First-principles data

With r2SCAN+rVV10, we obtain for C2H4 adsorbed on OH-terminated amorphous InGaZnO4 (6.9 OH nm⁻²) (molecular adsorption, coverage 0.86 nm⁻²) (remark: one small patch, and a learned potential made the glass; the surface is metastable, as it has a lower form; a bond of the surface opens) a net Bader charge on the adsorbate of 0.13 e and a vacuum level shift on adsorption of -0.22 eV.
Calculations on the reaction O-SiMe3* + O3 → O-SiMe2(CH2-OOOH)* (oxidant's insertion; following O-H* + SiMe3(NMe2) → O-SiMe3* + HNMe2; the grafted Si is bonded to one O of the surface) on low-cristobalite SiO2(101) with 4.9 single silanol groups per square nanometre (1.63 nm² surface cell) with RPBE//r2SCAN+rVV10 (remark: not checked against measurements; a spin crossing wasn't calculated; one determinant describes ozone poorly) yield an activation barrier (from the adsorbed state) of 0.82 eV, a transition-state energy (relative to the separated reactants) of 0.94 eV, a reverse barrier of 2.21 eV and an overall barrier (largest rise from any state to a later one) of 0.94 eV.